Computed values

compound & space group & case & functional & result \\
\hline
Zn2AlIr6Nb3Ca3 & F222, orthorhombic & - & PBEsol+SOC & average DOS within approximately ±0.4 eV of the Fermi level 0.595 states/eV per atom; E_mix (ref. CaNbIr2Al and CaNbIr2Zn, both I-4m2) -4.578 meV/atom \\
IrMgP & Pnma, orthorhombic & - & r2SCAN meta-GGA & average DOS within approximately ±0.4 eV of the Fermi level 0.301 states/eV per atom \\
Mo3TiSe8 & Pmm2, orthorhombic & neutral Ti on the Mo site (site 3 of 3), periodic cell with 48 atoms & vdW-DF3-opt2 & average DOS within approximately ±0.4 eV of the Fermi level 0.502 states/eV per atom \\
Bi2FeBa3O9 & P-3m1, trigonal & neutral O vacancy (next to 1 Fe), periodic cell with 30 atoms & MS0 & average DOS within approximately ±0.4 eV of the Fermi level 0.079 states/eV per atom; spin polarization ratio near the Fermi energy 11.35 %; total spin moment m_s of the cell 5.956 μB; max. atomic spin moment m_s 3.203 μB \\
Cu2YMg2Ge2 & R-3m, rhombohedral & Sb on the Ge site, on 1 of 8 sublattice sites & DFT (PBEsol) & average DOS within approximately ±0.4 eV of the Fermi level 0.233 states/eV per atom \\
AlHf4P & P4/mcc, tetragonal & - & r²SCAN+rVV10 & average DOS within approximately ±0.4 eV of the Fermi level 0.543 states/eV per atom \\
Fe4YAs2 & P4_2/mnm, tetragonal & - & OFR2 & average DOS within approximately ±0.4 eV of the Fermi level 0.710 states/eV per atom; spin polarization ratio near the Fermi energy -40.01 %; max. atomic spin moment m_s 2.537 μB \\
Cu3NiO6 & Cmmm, orthorhombic & Cd on the Cu site (site 1 of 2), on 1 of 9 sublattice sites & r2SCAN meta-GGA & average DOS within approximately ±0.4 eV of the Fermi level 0.343 states/eV per atom; spin polarization ratio near the Fermi energy -14.85 %; total spin moment m_s of the cell 10.07 μB; max. atomic spin moment m_s 0.968 μB \\